Calculated properties

AM05 predicts that Pd4Pt2Ge3 (palladium platinum germanide) (Amm2) (remark: doubtful: it includes the strain energy of another functional's geometry) has a formation energy per atom of -0.50 eV atom⁻¹.
DFT (r2SCAN) gives Cd4SnTe5 (cadmium tin telluride) (Immm) a cell volume per atom of 28.7 A^3/atom.